Computed values

## MnFe2Ni9 (No. 65), (100) plane strained biaxially by -1.5%
DFT-PBEsol results
electronic DOS in a window of about ±0.4 eV centered on the Fermi energy: 0.832 states/eV per atom
DOS spin polarization near EF: -32.13 %
largest local magnetic moment (spin contribution): 3.191 μB
energy difference ΔE with respect to the unstrained lattice: 6.499 meV per atom
mean in-plane normal stress in the tension-positive convention: -6.649 GPa